Computed values

When CrNb$_2$CN$_2$ (#71) is calculated with DFT (PBE), the net magnetization is 0.39 Bohr magnetons per atom. We ran PBE+U on Sr$_3$WV$_2$O$_9$ (#194) and found that its net magnetization is 0.00 Bohr magnetons per atom. We ran r2SCAN0 on AlSbFe$_2$O$_6$ (#146) and found that its net magnetization is 0.00 Bohr magnetons per atom. When TiWS$_3$Te (#156) is calculated with DFT (PBE), the net magnetization is 0.08 Bohr magnetons per atom.